First-principles data

| crystal | symmetry | system | method | remark | result | experiment |
|---|---|---|---|---|---|---|
| TaNi₅ | Cmmm | - | LDA | - | density of states within about 0.2 eV of the Fermi level 0.791 states/eV per atom | - |
| GeHf₂SiSb₂ | P-4m2 | - | mBEEF | - | density of states within about 0.2 eV of the Fermi level 0.320 states/eV per atom | - |
| AgInAu2 | Pmm2 | - | v2-sregTM | - | density of states within about 0.2 eV of the Fermi level 0.337 states/eV per atom; mean Fermi velocity 9.973 10⁵ m/s | - |
| LaIrGa₃ | I4mm | - | AM05 | - | density of states within about 0.2 eV of the Fermi level 0.576 states/eV per atom | - |
| NbO | R-3m | on the lattice of VO | WC | - | density of states within about 0.2 eV of the Fermi level 0.368 states/eV per atom; mean Fermi velocity 8.934 10⁵ m/s | - |
| Mn₃Si | Pm-3n | using the Mo₃Si cell parameters | TM | - | density of states within about 0.2 eV of the Fermi level 1.094 states/eV per atom; spin polarisation near the Fermi level -36.41 %; largest spin moment on one atom 3.277 μB | unstrained Mn3Si (D0_3, Fm-3m): ordered moment = 1.72 μB (for Mn, 4.2 K, C site) |
| C54 TiSi2 | Fddd | -1.2% uniaxial strain along [001] | PBEsol | - | density of states within about 0.2 eV of the Fermi level 0.360 states/eV per atom; Drude plasma energy (mean over directions) 5.177 eV; resistivity times mean free path, ρλ (mean over directions) 12.13 10⁻¹⁶ Ω m²; uniaxial stress, positive in tension -4.801 GPa | unstrained TiSi2 (Fddd): plasma energy = 4.2 eV (optical) |
| ScRhZn₂ | I4/mmm | using the ScRhCu₂ cell parameters | r2SCAN-L | - | density of states within about 0.2 eV of the Fermi level 0.269 states/eV per atom; mean Fermi velocity 7.612 10⁵ m/s | - |
| Hf4NiZn | Cmmm | on the lattice of Hf4PdZn | AM05 | - | density of states within about 0.2 eV of the Fermi level 0.572 states/eV per atom | - |
| Sn₂SSe₂Te | P3m1 | - | rVV10 | - | density of states within about 0.2 eV of the Fermi level 0.302 states/eV per atom; shear modulus (Hill average) 12.23 GPa; Young's modulus (Hill average) 32.54 GPa; elastic constant C11 71.90 GPa; elastic constant C12 31.29 GPa; elastic constant C13 21.01 GPa | - |
| TiB | Pnma | - | r2SCAN+rVV10 | - | density of states within about 0.2 eV of the Fermi level 0.453 states/eV per atom | - |
| PtNi₇ | Fm-3m | - | AM05 | - | density of states within about 0.2 eV of the Fermi level 1.631 states/eV per atom; spin polarisation near the Fermi level -75.63 %; largest spin moment on one atom 0.752 μB | - |
| CaAg2Ga3 | P6/mmm | on the lattice of CaPd2Ga3 | optB88-vdW | - | density of states within about 0.2 eV of the Fermi level 0.249 states/eV per atom | - |
| SrMn2Bi2 | I4/mmm | at 0.5 GPa | optB86b-vdW | - | density of states within about 0.2 eV of the Fermi level 0.186 states/eV per atom; largest spin moment on one atom 3.626 μB | - |
| TaNb₆Zn | Pm-3 | - | PBEsol | - | density of states within about 0.2 eV of the Fermi level 1.103 states/eV per atom; shear modulus (Hill average) 57.26 GPa; Young's modulus (Hill average) 155.2 GPa; elastic constant C11 258.9 GPa; elastic constant C12 139.6 GPa; elastic constant C44 55.71 GPa | - |
| TaCuAl₄ | P4/mmm | - | PBEsol | - | density of states within about 0.2 eV of the Fermi level 0.513 states/eV per atom; Drude plasma energy (mean over directions) 4.896 eV; Drude plasma energy (in the basal plane) 4.792 eV; Drude plasma energy (along c) 5.099 eV; resistivity times mean free path, ρλ (mean over directions) 12.10 10⁻¹⁶ Ω m²; resistivity times mean free path, ρλ (in the basal plane) 12.43 10⁻¹⁶ Ω m² | - |
| HfTiCu | I4mm | - | r2SCAN | - | density of states within about 0.2 eV of the Fermi level 0.514 states/eV per atom; mean Fermi velocity 3.470 10⁵ m/s | - |
| Pd | Fm-3m | +2.4% uniaxial strain along [110] | HSE06 | - | density of states within about 0.2 eV of the Fermi level 1.507 states/eV per atom; mean Fermi velocity 3.764 10⁵ m/s | - |
| LaAuGa₆ | P4/mmm | at 10 GPa | TM | doubtful: the cell isn't fully relaxed | density of states within about 0.2 eV of the Fermi level 0.238 states/eV per atom | - |
| YAg₄In | F-43m | - | PBEsol | doubtful: the average over energy may be far from the value at the Fermi level itself, and can even change the other way | density of states within about 0.2 eV of the Fermi level 0.135 states/eV per atom | - |
| hexagonal YPdAl | - | - | HSEsol | doubtful: the average over energy may be far from the value at the Fermi level itself, and can even change the other way | density of states within about 0.2 eV of the Fermi level 0.541 states/eV per atom | - |
| ZrGaSe | P4/nmm | - | MVS | - | density of states within about 0.2 eV of the Fermi level 0.426 states/eV per atom | - |
| Co₂Ge₂Si | P-3m1 | - | r2SCAN-L | - | density of states within about 0.2 eV of the Fermi level 0.496 states/eV per atom | - |
| Ti₄NiGaC₂ | P-6m2 | - | HSE12s | - | density of states within about 0.2 eV of the Fermi level 0.305 states/eV per atom | - |
| TiIrCoAl | F-43m | using the HfIrCoAl cell parameters | r2SCAN-L | - | density of states within about 0.2 eV of the Fermi level 0.329 states/eV per atom; mean Fermi velocity 3.920 10⁵ m/s; spin polarisation near the Fermi level 98.97 %; largest spin moment on one atom 1.234 μB | - |
| CaZr2Co2 | I4/mmm | - | LDA | - | density of states within about 0.2 eV of the Fermi level 0.839 states/eV per atom | - |
| MoV₂C₂ | R-3m | - | r2SCAN | - | density of states within about 0.2 eV of the Fermi level 0.715 states/eV per atom; Drude plasma energy (mean over directions) 5.583 eV; Drude plasma energy (in the basal plane) 5.468 eV; Drude plasma energy (along c) 5.807 eV; resistivity times mean free path, ρλ (mean over directions) 6.838 10⁻¹⁶ Ω m²; resistivity times mean free path, ρλ (in the basal plane) 7.041 10⁻¹⁶ Ω m² | - |
| LaCu2In3 | P6/mmm | - | PBEsol | - | density of states within about 0.2 eV of the Fermi level 0.380 states/eV per atom; shear modulus (Hill average) 42.86 GPa; Young's modulus (Hill average) 109.3 GPa; elastic constant C11 128.2 GPa; elastic constant C12 55.21 GPa; elastic constant C13 54.27 GPa | - |
| Ti₆PdCu | Pm-3 | - | PBEsol | - | density of states within about 0.2 eV of the Fermi level 1.294 states/eV per atom; shear modulus (Hill average) 48.53 GPa; Young's modulus (Hill average) 130.6 GPa; elastic constant C11 230.7 GPa; elastic constant C12 96.37 GPa; elastic constant C44 38.95 GPa | - |
| Ta₃NbNi₂ | Fmm2 | - | OFR2 | - | density of states within about 0.2 eV of the Fermi level 0.998 states/eV per atom | - |
| CaAg₅Mg | I-4m2 | - | PBEsol | - | density of states within about 0.2 eV of the Fermi level 0.396 states/eV per atom; shear modulus (Hill average) 25.84 GPa; Young's modulus (Hill average) 69.75 GPa; elastic constant C11 109.2 GPa; elastic constant C12 73.01 GPa; elastic constant C13 47.55 GPa | - |
| MoHf₂C₃ | P3m1 | - | PBEsol | - | density of states within about 0.2 eV of the Fermi level 0.619 states/eV per atom; shear modulus (Hill average) 45.59 GPa; Young's modulus (Hill average) 126.6 GPa; elastic constant C11 264.6 GPa; elastic constant C12 159.1 GPa; elastic constant C13 139.9 GPa | - |